Computed values

compound  space group  system  theory  result
Bi2Hf3Os2  I4/mmm  -  r²SCAN  theoretical density 14.17 g/cm^3; decomposition energy ΔE_d (compound minus competing phases) 35 meV/atom; cohesive energy 6.20 eV/atom; density of states at the Fermi level 0.26 per eV per atom
Cu3Zn14Zr3  Im-3  -  r²SCAN  volume per atom 15.2 Å^3/atom
Cu3GaO6Sc2  P63/mcm  -  r²SCAN  K_0 156 GPa
AgCuMgS4Si(110) surface  I-4  slab: large  the study of adsorption in HSE06 (starting from r2SCAN's structures)  energy of adsorption of CO from the Heyd–Scuseria–Ernzerhof (HSE06) functional -0.63 eV